DFT results

[HSE06] diamond cubic Si [Fd-3m], interstitial Tc, charge -1, spin 1, about Td symmetry, nucleus: Si with 4 Si at 2.36 Å, 6.08 Å from the atom with the most spin, mean of 24 alike (remark: sensitive to the k-mesh): net spin on the atom (in its Voronoi cell) = 0.003 electrons, net p spin on the atom (in its PAW sphere) = 0.001 electrons